First-principles data

With r²SCAN+U, we obtain for K2MnV2O7 [P-421m] a mean Bader charge on potassium atoms of 0.88 e, a mean Bader charge on manganese atoms of 1.56 e, a mean Bader charge on vanadium atoms of 2.26 e and a mean Bader charge on oxygen atoms of -1.12 e.